DFT (r2SCAN) run on Ga₂InLa₆ in Immm finished: mean Bader basin volume (La) = 31.3 Å³, mean Bader basin volume (In) = 45.7 Å³, mean Bader basin volume (Ga) = 30.6 Å³
r2SCAN+rVV10 run on Hg₂SO₄ in P2/c finished: mean Bader basin volume (Hg) = 26.8 Å³, mean Bader basin volume (S) = 3.5 Å³, mean Bader basin volume (O) = 14.4 Å³
DFT (r2SCAN) run on UPd₂K₂S₄ in C2/m finished: mean Bader basin volume (K) = 20.9 Å³, mean Bader basin volume (Pd) = 18.4 Å³, mean Bader basin volume (U) = 18.5 Å³, mean Bader basin volume (S) = 27.2 Å³
r2SCAN+rVV10 run on C6H22N4OS3Sn in P-1 finished: mean Bader basin volume (N) = 12.8 Å³, mean Bader basin volume (H) = 4.9 Å³, mean Bader basin volume (Sn) = 18.0 Å³, mean Bader basin volume (C) = 7.6 Å³, mean Bader basin volume (O) = 22.1 Å³, mean Bader basin volume (S) = 34.5 Å³
DFT (r2SCAN) run on MnZn₄Se₅ in P3m1 finished: mean Bader basin volume (Zn) = 14.7 Å³, mean Bader basin volume (Mn) = 15.1 Å³, mean Bader basin volume (Se) = 31.6 Å³
r2SCAN+rVV10 run on Rb2(SH)I in P21/m finished: mean Bader basin volume (Rb) = 30.2 Å³, mean Bader basin volume (H) = 8.2 Å³, mean Bader basin volume (S) = 41.2 Å³, mean Bader basin volume (I) = 61.4 Å³
DFT (r2SCAN) run on La₂Si in C2/m finished: mean Bader basin volume (La) = 30.9 Å³, mean Bader basin volume (Si) = 29.5 Å³
DFT (r2SCAN) run on Ga₃ZnSr₄ in Pmm2 finished: mean Bader basin volume (Sr) = 23.9 Å³, mean Bader basin volume (Zn) = 35.9 Å³, mean Bader basin volume (Ga) = 39.2 Å³
DFT (r2SCAN) run on Sc9MgIn2 in P4/mmm finished: mean Bader basin volume (Sc) = 19.3 Å³, mean Bader basin volume (Mg) = 25.2 Å³, mean Bader basin volume (In) = 40.7 Å³
DFT (r2SCAN) run on ZnMg₅O₆ in C2/m finished: mean Bader basin volume (Mg) = 4.5 Å³, mean Bader basin volume (Zn) = 8.6 Å³, mean Bader basin volume (O) = 13.6 Å³
r2SCAN+U+rVV10 run on SnIn₂MnBr₆ in P2₁/c finished: mean Bader basin volume (Mn) = 12.4 Å³, mean Bader basin volume (In) = 29.7 Å³, mean Bader basin volume (Sn) = 23.0 Å³, mean Bader basin volume (Br) = 35.9 Å³
DFT (r2SCAN) run on Ce₂N₂H in P3̄m1 finished: mean Bader basin volume (Ce) = 18.7 Å³, mean Bader basin volume (N) = 15.2 Å³, mean Bader basin volume (H) = 9.8 Å³
DFT (r2SCAN) run on FeMoP in P6̄2m finished: mean Bader basin volume (Mo) = 13.1 Å³, mean Bader basin volume (Fe) = 9.8 Å³, mean Bader basin volume (P) = 13.7 Å³
r2SCAN+U run on PuScPbO₆ in P3̄1c finished: mean Bader basin volume (Pb) = 22.0 Å³, mean Bader basin volume (Sc) = 8.6 Å³, mean Bader basin volume (Pu) = 13.2 Å³, mean Bader basin volume (O) = 15.6 Å³
DFT (r2SCAN) run on AlInMg₃ in Pnma finished: mean Bader basin volume (Mg) = 8.7 Å³, mean Bader basin volume (In) = 46.0 Å³, mean Bader basin volume (Al) = 32.7 Å³
DFT (r2SCAN) run on CrLiK₂H₆ in P3̄m1 finished: mean Bader basin volume (K) = 22.5 Å³, mean Bader basin volume (Li) = 3.4 Å³, mean Bader basin volume (Cr) = 11.2 Å³, mean Bader basin volume (H) = 13.3 Å³
r2SCAN+rVV10 run on CsAu2PSe4 in I222 finished: mean Bader basin volume (Cs) = 37.3 Å³, mean Bader basin volume (Au) = 29.3 Å³, mean Bader basin volume (P) = 15.1 Å³, mean Bader basin volume (Se) = 31.3 Å³
DFT (r2SCAN) run on PdAlF6 in P-1 finished: mean Bader basin volume (Pd) = 12.0 Å³, mean Bader basin volume (Al) = 3.0 Å³, mean Bader basin volume (F) = 12.8 Å³
DFT (r2SCAN) run on In₃AgSr₆ in P2₁/m finished: mean Bader basin volume (Sr) = 24.6 Å³, mean Bader basin volume (Ag) = 50.7 Å³, mean Bader basin volume (In) = 52.3 Å³
DFT (r2SCAN) run on Fe₅MnV₆ in Immm finished: mean Bader basin volume (V) = 11.0 Å³, mean Bader basin volume (Mn) = 14.6 Å³, mean Bader basin volume (Fe) = 14.9 Å³
DFT (r2SCAN) run on ZnRhGd in Pnma finished: mean Bader basin volume (Gd) = 17.4 Å³, mean Bader basin volume (Rh) = 23.5 Å³, mean Bader basin volume (Zn) = 15.9 Å³
DFT (r2SCAN) run on Hf₇Sc in Immm finished: mean Bader basin volume (Sc) = 13.6 Å³, mean Bader basin volume (Hf) = 24.0 Å³
DFT (r2SCAN) run on SrPO₃F in P2₁/c finished: mean Bader basin volume (Sr) = 16.5 Å³, mean Bader basin volume (P) = 2.8 Å³, mean Bader basin volume (O) = 16.2 Å³, mean Bader basin volume (F) = 13.7 Å³
DFT (r2SCAN) run on Pd3PtAu in P21/c finished: mean Bader basin volume (Pd) = 14.6 Å³, mean Bader basin volume (Pt) = 16.8 Å³, mean Bader basin volume (Au) = 16.8 Å³